First-principles data

1. single Cu adatom at a close-packed step on vicinal Mo(110): transition-state theory on r2SCAN+rVV10 (remark: this method missed its lab check on barriers; the slab's magnetism may be an artefact) rate per path of hopping on the terrace (25 °C) 4.6e+07 s⁻¹, rate per path of hopping on the terrace (100 °C) 3.5e+08 s⁻¹, rate per path of hopping on the terrace (250 °C) 3.4e+09 s⁻¹, rate per path of hopping on the terrace (400 °C) 1.2e+10 s⁻¹
2. one adsorbed Ir atom at an A-type step (square microfacet) of Ir(111) with an alternating Ir–Al step edge: transition-state theory on RPBE with r2SCAN+rVV10's prefactor (remark: the same calculation in r2SCAN+rVV10 missed its lab check on barriers; the adatom is metastable, as it's lower once it enters or rearranges the surface; the added element's arrangement is assumed) rate per path of hopping on the terrace (25 °C) 2.2e+06 s⁻¹, rate per path of hopping on the terrace (100 °C) 3.7e+07 s⁻¹, rate per path of hopping on the terrace (250 °C) 8.8e+08 s⁻¹, rate per path of hopping on the terrace (400 °C) 5.1e+09 s⁻¹
3. a single Rh adatom at a B step (with a triangular microfacet), with Bi in every second site of its edge, of Rh(111): transition-state theory on RPBE with PBEsol's prefactor (remark: the same calculation in r2SCAN+rVV10 missed its lab check on barriers; the added element's arrangement is assumed; only a scale, as the barrier is under 3 kT) rate per path of hopping on the terrace (400 °C) 1.2e+11 s⁻¹
4. a single Cu adatom at an A step (with a square microfacet), with Sb in every second site of its edge, of Cu(111): transition-state theory on RPBE with r2SCAN+rVV10's prefactor (remark: the same calculation in r2SCAN+rVV10 missed its lab check on barriers; the adatom is metastable, as it's lower once it enters or rearranges the surface; the added element's arrangement is assumed) rate per path of hopping on the terrace (25 °C) 7e+10 s⁻¹
5. single Cu adatom at an A step (with a square microfacet) of fcc Co(111): transition-state theory on RPBE (remark: the same calculation in r2SCAN+rVV10 missed its lab check on barriers; only a scale, as the barrier is under 3 kT) rate per path of hopping on the terrace (25 °C) 1.1e+11 s⁻¹, rate per path of hopping on the terrace (100 °C) 1.9e+11 s⁻¹, rate per path of hopping on the terrace (250 °C) 3.5e+11 s⁻¹, rate per path of hopping on the terrace (400 °C) 5e+11 s⁻¹
6. isolated Ru adatom at the B-type step of Ru(0001), triangular microfacet, with every third step-edge site occupied by Ag: transition-state theory on RPBE with PBEsol's prefactor (remark: the same calculation in r2SCAN+rVV10 missed its lab check on barriers; the adatom is metastable, as it's lower once it enters or rearranges the surface; functionals disagree on its spin; the added element's arrangement is assumed) rate per path of hopping on the terrace (25 °C) 0.20 s⁻¹, rate per path of hopping on the terrace (100 °C) 89 s⁻¹, rate per path of hopping on the terrace (250 °C) 96000 s⁻¹, rate per path of hopping on the terrace (400 °C) 4.6e+06 s⁻¹